With LDA, we obtain for thiospinel CuTi$_{2}$S$_{4}$ (under 1.5 GPa pressure) a density of states within about 0.4 eV of the Fermi energy of 0.511 states/eV per atom.
With PBE+D3(BJ), we obtain for Al3Ga3N4As2 (Amm2) a density of states within about 0.4 eV of the Fermi energy of 0.219 states/eV per atom.
Calculations on Pd4GeSi3 (Pmc21) with PBEsol yield a density of states within about 0.4 eV of the Fermi energy of 0.264 states/eV per atom.
Calculations on Al3 Ru1 Ti2 (I$\bar{4}$m2) with PBE yield a density of states within about 0.4 eV of the Fermi energy of 0.539 states/eV per atom.
With r2SCAN+rVV10, we obtain for Mo1 Ta1 Te4 (P$\bar{3}$m1) (remark: doubtful) a density of states within about 0.4 eV of the Fermi energy of 0.395 states/eV per atom.
Calculations on LaMn4Zn8 (I4/mmm) with PW91 yield a density of states within about 0.4 eV of the Fermi energy of 0.858 states/eV per atom, a DOS spin polarization near E$_{F}$ of -29.88 % and a maximum atom-resolved spin moment of 2.623 μ_B.
Calculations on Ti2TaMoCo8 (P3m1) with LDA yield a density of states within about 0.4 eV of the Fermi energy of 1.570 states/eV per atom, a DOS spin polarization near E$_{F}$ of -4.07 % and a maximum atom-resolved spin moment of 0.521 μ_B.
Calculations on Ge1 Si1 W1 (Cm) with LDA yield a density of states within about 0.4 eV of the Fermi energy of 0.192 states/eV per atom.
Calculations on Ta3WS8 (Cmmm) with rSCAN yield a density of states within about 0.4 eV of the Fermi energy of 0.510 states/eV per atom.
Calculations on TaNb5C5 (Cm) with PBEsol yield a density of states within about 0.4 eV of the Fermi energy of 0.347 states/eV per atom.
With revPBE, we obtain for β-silver telluride (remark: doubtful) a density of states within about 0.4 eV of the Fermi energy of 0.070 states/eV per atom.
With WC, we obtain for N3 Pb3 V1 (Cmcm) (fixed Ca$_{3}$VN$_{3}$ cell) a density of states within about 0.4 eV of the Fermi energy of 0.346 states/eV per atom.
With WC, we obtain for Ge4 Hf1 Si4 Ti2 Zr1 (C222) (+1.5% uniaxial strain parallel to [010]) a density of states within about 0.4 eV of the Fermi energy of 0.376 states/eV per atom.
With PBE, we obtain for Mo1 N2 Zr1 (P$\bar{6}$) a density of states within about 0.4 eV of the Fermi energy of 0.193 states/eV per atom.
Calculations on TaNbSe5 (Cmcm) (at 2 GPa) with PBE yield a density of states within about 0.4 eV of the Fermi energy of 0.497 states/eV per atom.
With PBEsol, we obtain for Fe2 Mn1 Ni6 Pd3 (Pmm2) a density of states within about 0.4 eV of the Fermi energy of 0.771 states/eV per atom, a DOS spin polarization near E$_{F}$ of -43.65 % and a maximum atom-resolved spin moment of 3.576 μ_B.